First-principles data

Compound	Symmetry	Functional	Remark	ΔE_mix vs. I-4m2 SrPdMnGe2 and I-4m2 SrPdMnSi2 [meV/atom]
SrPdMnSiGe	C2	DFT-HSE06	doubtful	-0.056